First-principles data

| Compound | Space group | System | Functional | Remark | Result | measured |
|---|---|---|---|---|---|---|
| Sn2PtS6 | C2/m | - | PET-OMat-S+D3(BJ) (machine-learned potential) | - | VRH shear modulus G 28.17 GPa; E_VRH 69.19 GPa; Hill-averaged Poisson ratio 0.228 | - |
| In₄SSe₃Te₂ | R3m | - | rev-vdW-DF2 | - | density of electronic states g(E) within roughly 0.2 eV on either side of the Fermi level 0.251 states/eV per atom | - |
| Cd₂AlIn₃Se₈ (cadmium aluminum indium selenide) | R3̄m | - | r2SCAN | - | computed minimum direct band gap 1.018 eV | - |
| Ga₂AlAs₃ (gallium aluminum arsenide) | C222 | - | PBEsol | - | softest optical mode frequency at q = 0 (negative if unstable) 71.54 cm^-1 | - |
| C22H12S4 | P-1 | at 2 GPa | SCC-DFTB+LJ (tight binding) | doubtful | electron effective mass m* 3.19 mₑ | - |
| Ca₂LaInS₄ (calcium lanthanum indium sulfide) | P2/m | (001) in-plane biaxial strain of +1.2% | r2SCAN | - | total energy per atom referenced to zero strain 1.651 meV/atom; mean in-plane stress σ_∥ (positive = tensile) 0.900 GPa | - |
| dibarium diphosphate | C2/m | - | r2SCAN | - | ⟨d_NN⟩ (P site, 4-fold coordination) 1.541 angstrom | - |
| Hf4SnS9Se | P3m1 | at 6 GPa | r²SCAN+D3(BJ) | - | hole effective mass m_h* harmonically averaged over directions 0.329 mₑ | - |
| Cr3Mn | Cmcm | on the lattice of Cr3Ru | r2SCAN | - | density of electronic states g(E) within roughly 0.2 eV on either side of the Fermi level 1.206 states/eV per atom | - |
| Ga₅NAs₂Sb₂ | R3m | - | MACE-MPA-0 (machine-learned potential) | without LO-TO splitting | highest-frequency Γ mode without LO–TO splitting 508 cm^-1 | - |
| Ni2In-type barium fluoride | - | - | TPSSh | - | computed electronic band gap 7.24 eV | BaF2 (phase not stated): band gap = 10.75 eV (4.2 K, direct, from n = 1, 2 exciton series extrapolation, exciton series in ε2) |
| CsVAs2O7 | C2 | +4.5% biaxial strain in the (010) plane | PBEsol+SOC | - | maximum site-projected spin moment 1.798 μ_B; maximum on-site orbital magnetic moment (absolute value) 0.060 μ_B | - |
| La₈Pd₂Se₂S₃O | C2/m | - | optB88-vdW | - | density of electronic states g(E) within roughly 0.4 eV on either side of the Fermi level 0.646 states/eV per atom | - |
| K₂CdSiTe₄ | Fmm2 | - | r2SCAN | - | mean atomic volume 33.5 Å³/atom | - |
| copper indium diselenide | C2/m | - | r2SCAN | - | density of electronic states g(E) within roughly 0.4 eV on either side of the Fermi level 0.314 states/eV per atom | - |
| LaSO | Cmce | [100]–[001] shear strain: +2.4% | PBEsol | - | softest optical mode frequency at q = 0 (negative if unstable) 64.24 cm^-1; average high-frequency dielectric constant 6.072; orientationally averaged refractive index in the long-wavelength limit 2.464 | - |
| Ti₂MnPt₂CuMg₂ | P4̄m2 | - | HSE06 | - | density of electronic states g(E) within roughly 0.2 eV on either side of the Fermi level 0.305 states/eV per atom | - |
| Co₂Ni₂CuAl₅ intermetallic | P2/m | - | SevenNet-l3i5 (machine-learned potential) | - | VRH shear modulus G 43.89 GPa; E_VRH 120.4 GPa; Hill-averaged Poisson ratio 0.371; polycrystalline longitudinal elastic wave velocity v_l 6.001 km/s; transverse sound velocity v_t of the polycrystalline aggregate 2.715 km/s; θ_D from elastic constants 397.1 K | - |
| InAlPBi | P3m1 | - | PBEsol | - | VRH shear modulus G 23.99 GPa; E_VRH 62.43 GPa; elastic stiffness constant C11 87.29 GPa; elastic stiffness constant C12 39.89 GPa; elastic stiffness constant C13 26.97 GPa; elastic stiffness constant C33 109.0 GPa | - |
| LaSeH | P-6m2 | on the lattice of LuSeH | HSE06 | - | computed minimum direct band gap 2.834 eV; median optical excitation energy 6.786 eV | - |
| Co5B2 | C2/c | - | PBEsol | - | density of electronic states g(E) within roughly 0.4 eV on either side of the Fermi level 1.037 states/eV per atom; near-E_F spin polarization -54.28 %; VRH shear modulus G 99.23 GPa; E_VRH 265.6 GPa; maximum site-projected spin moment 1.190 μ_B; Hill-averaged Poisson ratio 0.338 | - |
| Ga₅Al₃Se₇S | P3m1 | under 1.5 GPa pressure | rev-vdW-DF2 | - | hole effective mass m_h* harmonically averaged over directions 0.298 mₑ | - |
| FePd₃Ag intermetallic | Cmcm | - | EAM (force field) | without LO-TO splitting | highest-frequency Γ mode without LO–TO splitting 220 cm^-1 | - |
| Ga₃AlBSb₅ | R3m | (0001) in-plane biaxial strain of +2% | HSE06 | - | mean atomic volume 27.6 Å³/atom | - |